Formula & Case & Method & Remark & Result \\
\hline
pristine p(2×2)-reconstructed Si(100) with buckled dimers & surface Si atom (bonded to 3 Si, and to N of the adsorbate; 0.2 Å below the adsorbate-free surface's top heavy atom) beside the adsorbed product of the step Hf(NEtMe)4 → Hf(NEtMe)3* + NEtMe*, θ = 0.85 nm⁻² & HSE06 ΔSCF on r2SCAN+rVV10 geometries & its lab check passed, but had no case like this; the product may have lower forms & core-level Si 2p3/2 binding energy (from the vacuum level of the adsorbate-free surface, calibrated to one measured line) 104.56 eV; core-level Si 2p3/2 binding-energy shift (relative to the substrate's own line) 0.26 eV \\
amorphous SiO$_2$ with 4.1 Si-CH$_3$ groups/nm² & surface Si atom (bonded to 2 O and C, and to F of the adsorbate; 1.9 Å below the adsorbate-free surface's top heavy atom) beside reacted F2 (split into F (on Si) and CH3F (with CH3 from the slab, with no bond to the surface)), θ = 0.69 nm⁻² & HSE06 ΔSCF on r2SCAN+rVV10 geometries & its lab check passed, but had no case like this; one small patch, and a learned potential made the glass; other products may be lower & core-level Si 2p3/2 binding energy (from the vacuum level of the adsorbate-free surface, calibrated to one measured line) 107.75 eV; core-level Si 2p3/2 binding-energy shift (relative to the substrate's own line) -0.35 eV \\
β-Si$_3$N$_4$(10$\bar{1}$0) surface with 4.5 NH$_2$ and 4.5 NH groups per nm² & - & r2SCAN ΔSCF on r2SCAN+rVV10 geometries & its lab check passed, but had no case like this & core-level Si 2p3/2 binding energy (interior line, about 4 Å deep, from the vacuum level, calibrated to one measured line) 105.57 eV; core-level N 1s binding energy (interior line, about 4 Å deep, from the vacuum level, calibrated to one measured line) 401.35 eV \\
Ru(0001), with a quarter layer of O in hcp hollows (2×2) & Si atom (in H4NSi3; bonded to H and N, and to O and 2 Ru of the surface; one of 2 alike) of reacted trisilylamine (split into H4NSi3 (on O and Ru) and 5 × H (on Ru)), coverage 0.99 per nm² & PBEsol ΔSCF on r2SCAN+rVV10 geometries & its lab check passed, but had no case like this; other products may be lower & core-level Si 2p3/2 binding energy (from the Fermi level, calibrated to one measured line) 100.94 eV \\
hydroxylated ($\bar{1}$11) surface of monoclinic HfO$_2$ with 2.3 terminal and 2.3 bridging OH groups per nm² & Si atom (in C3H7Cl2Si; bonded to C and 2 Cl, and to O of the surface) of reacted Si(nPr)Cl3 (split into C3H7Cl2Si (on Hf and O) and Cl (on Hf)), θ = 0.76 nm⁻² & r2SCAN ΔSCF on r2SCAN+rVV10 geometries & its lab check passed, but had no case like this; other products may be lower & core-level Si 2p3/2 binding energy (from the vacuum level of the adsorbate-free surface, calibrated to one measured line) 107.34 eV \\
uncovered (111) face of CoSi$_2$ with a terminal silicon–cobalt–silicon trilayer & surface Si atom (bonded to 3 Co and 3 Si, and to O and C of the adsorbate; 0.2 Å below the adsorbate-free surface's top heavy atom) beside reacted Co2(CO)8 (split into 2 × C4CoO4 (on Co and Si)), θ = 0.91 nm⁻² & RPBE ΔSCF on r2SCAN+rVV10 geometries & its lab check passed, but had no case like this; other products may be lower & core-level Si 2p3/2 binding energy (from the Fermi level, calibrated to one measured line) 100.16 eV; core-level Si 2p3/2 binding-energy shift (relative to the substrate's own line) 0.66 eV \\
bare RuAl(110) & Si atom (in Cl2Si; bonded to 2 Cl, and to 2 Ru of the surface) of reacted Si2Cl6 (split into Cl3Si2 (on Ru) and 3 × Cl (on Al and Ru)), coverage 1.00 per nm² & RPBE ΔSCF on r2SCAN+rVV10 geometries & its lab check passed, but had no case like this; other products may be lower & core-level Si 2p3/2 binding energy (from the Fermi level, calibrated to one measured line) 100.67 eV \\
bare MgO(100) & Si atom (bonded to 3 Cl and Si, and to O of the surface) of intact adsorbed Si2Cl6, coverage 0.71 per nm² & HSE06 ΔSCF on r2SCAN+rVV10 geometries & its lab check passed, but had no case like this; a bond of the surface opens & core-level Si 2p3/2 binding energy (from the vacuum level of the adsorbate-free surface, calibrated to one measured line) 107.24 eV \\
bare NiSi(010), in the setting Pnma, whose b is the shortest axis & surface Si atom (bonded to 4 Ni and Si, and to Cl of the adsorbate; 0.1 Å above the adsorbate-free surface's top heavy atom; one of 2 alike) beside reacted SOCl2 (split into OS (on Ni and Si) and 2 × Cl (on Si)), coverage 0.89 per nm² & r2SCAN ΔSCF on r2SCAN+rVV10 geometries & its lab check passed, but had no case like this; the thin slab distorts; the surface is metastable, as it has a lower form; other products may be lower & core-level Si 2p3/2 binding energy (from the Fermi level, calibrated to one measured line) 99.79 eV; core-level Si 2p3/2 binding-energy shift (relative to the substrate's own line) 0.22 eV; initial-state part of the Si 2p3/2 shift (relative to the substrate's own line) 0.13 eV; final-state (screening) part of the Si 2p3/2 shift (relative to the substrate's own line) 0.09 eV \\
bare Si$_{0.5}$Ge$_{0.5}$(100) in the p(2×2) buckled-dimer reconstruction & surface Si atom (bonded to 3 Ge, and to C of the adsorbate; 0.4 Å below the adsorbate-free surface's top heavy atom) beside reacted AlEt3 (split into C4H10Al (on Ge) and C2H5 (on Si)), θ = 0.82 nm⁻² & r2SCAN ΔSCF on r2SCAN+rVV10 geometries & its lab check passed, but had no case like this; one random arrangement of the alloy; other products may be lower & core-level Si 2p3/2 binding energy (from the vacuum level of the adsorbate-free surface, calibrated to one measured line) 104.20 eV; core-level Si 2p3/2 binding-energy shift (relative to the substrate's own line) -0.01 eV; initial-state part of the Si 2p3/2 shift (relative to the substrate's own line) -0.16 eV; final-state (screening) part of the Si 2p3/2 shift (relative to the substrate's own line) 0.15 eV \\
pristine C54 TiSi$_2$(001) & Si atom (in H7NSi3; bonded to 2 H and N, and to Si and Ti of the surface) of reacted trisilylamine (split into H8NSi3 (on Si and Ti) and H (on Si and Ti)), θ = 0.64 nm⁻² & r2SCAN ΔSCF on r2SCAN+rVV10 geometries & its lab check passed, but had no case like this; the thin slab distorts; the surface is metastable, as it has a lower form; other products may be lower & core-level Si 2p3/2 binding energy (from the Fermi level, calibrated to one measured line) 100.63 eV; core-level Si 2p3/2 binding-energy shift (relative to the substrate's own line) 1.66 eV; initial-state part of the Si 2p3/2 shift (relative to the substrate's own line) 1.00 eV; final-state (screening) part of the Si 2p3/2 shift (relative to the substrate's own line) 0.66 eV \\
bare cubic TaN(100), distorted & Si atom (in SiH3; bonded to 3 H, and to 2 Ta of the surface; one of 2 alike) of reacted Si2H6 (split into 2 × SiH3 (on Ta)), coverage 0.65 per nm² & RPBE ΔSCF on r2SCAN+rVV10 geometries & its lab check passed, but had no case like this; the thin slab distorts; the surface is metastable, as it has a lower form; the slab is probably too thin, so it may be 0.4 eV off; other products may be lower & core-level Si 2p3/2 binding energy (from the Fermi level, calibrated to one measured line) 100.17 eV \\